HSE06 predicts that a copper-on-indium substitution in cubic In₂O₃ (on the In site with 6 O neighbours at a mean 2.18 Å, net spin 3 μB at charge +1 and 2 μB at charge 0) (remark: the spin is unsure; from an extrapolated curve; such values missed their lab check) has a Franck–Condon relaxation energy in charge state +1 after a vertical transition from charge state 0 of 0.68 eV and a Huang–Rhys factor S for relaxation in charge state +1 from the geometry of charge state 0 of 22.
HISS gives boron in an interstitial position in 4H-SiC (net spin 1 μB at charge 0 and 0 μB at charge -1) (remark: one charge is never the lowest (negative U); such values missed their lab check) a Franck–Condon relaxation energy in charge state 0 after a vertical transition from charge state -1 of 0.87 eV, a Huang–Rhys factor S for relaxation in charge state 0 from the geometry of charge state -1 of 22, an effective phonon energy ħΩ in charge state 0, along the 0/-1 configuration coordinate of 38 meV, a Franck–Condon relaxation energy in charge state -1 after a vertical transition from charge state 0 of 1.12 eV, a Huang–Rhys factor S for relaxation in charge state -1 from the geometry of charge state 0 of 16 and an effective phonon energy ħΩ in charge state -1, along the 0/-1 configuration coordinate of 69 meV.